r²SCAN on HSE06 geometries gives aluminum at the silicon position adjacent to lithium in an interstitial position in alpha-quartz SiO$_{2}$ (P3$_{2}$21) (charge -1, spin 1/2, about C1 symmetry, nucleus: Si with 4 O at 1.63 to 1.70 Å and 1 Li at 2.62 Å, 2.65 Å from the atom with the most spin) (remark: this charge is never the stable one; the isotropic part lacks core polarization) an isotropic ²⁹Si hyperfine coupling a of -109 MHz and an axial ²⁹Si hyperfine coupling b (A∥ = a + 2b) of -13.2 MHz.
DD-PBE0 on HSE06 geometries gives Al on Si's site in ZrSiO4 (I41/amd) (charge 0, spin 1/2, about Cs symmetry, nucleus: Si with 4 O at 1.62 to 1.63 Å, 3.3 Å from the atom with the most spin) (remark: a lower, rearranged state exists; the isotropic part lacks core polarization) an isotropic ²⁹Si hyperfine coupling a of 1.42 MHz and an axial ²⁹Si hyperfine coupling b (A∥ = a + 2b) of -0.33 MHz.
r²SCAN on HSE06 geometries gives sulfur at the carbon position adjacent to the carbon self-interstitial in 4H-SiC (P6$_{3}$mc) (4H polytype, charge +1, spin 1/2, on the hexagonal site of C, about C1 symmetry, nucleus: Si with 3 C at 1.80 to 1.85 Å and 1 S at 2.19 Å, 2.31 Å from the atom with the most spin) (remark: the isotropic part lacks core polarization) an isotropic ²⁹Si hyperfine coupling a of -60.1 MHz and an axial ²⁹Si hyperfine coupling b (A∥ = a + 2b) of -5.66 MHz.
r²SCAN on HSE06 geometries gives Cd on Si's site in zinc-blende SiGe (F-43m) (an ordered alloy, charge -1, spin 1/2, about Cs symmetry, nucleus: Si with 4 Ge at 2.39 to 2.41 Å, 6.2 Å from the atom with the most spin, mean of 2 alike) (remark: sensitive to the k-mesh; the isotropic part lacks core polarization) an isotropic ²⁹Si hyperfine coupling a of -12.4 MHz and an axial ²⁹Si hyperfine coupling b (A∥ = a + 2b) of -3.63 MHz.
PBEsol on HSE06 geometries predicts that a substitutional nitrogen atom adjacent to a substitutional sulfur atom in Si (charge 0, spin 1/2, about C3v symmetry, nucleus: Si with 1 S at 2.31 Å and 3 Si at 2.33 to 2.35 Å, with the most spin, mean of 3 alike) (remark: the cell is far too small for this state; sensitive to the k-mesh; the isotropic part lacks core polarization) has an isotropic ²⁹Si hyperfine coupling a of -12.8 MHz and an axial ²⁹Si hyperfine coupling b (A∥ = a + 2b) of -4.98 MHz.
PBEsol on HSE06 geometries predicts that nickel at the hafnium position in HfSiO$_{4}$ (I4$_{1}$/amd) (charge -2, spin 1, about C2v symmetry, nucleus: Si with 4 O at 1.61 to 1.64 Å, 3.45 Å from the atom with the most spin, mean of 2 alike) (remark: the isotropic part lacks core polarization) has an isotropic ²⁹Si hyperfine coupling a of -4.26 MHz and an axial ²⁹Si hyperfine coupling b (A∥ = a + 2b) of -0.66 MHz.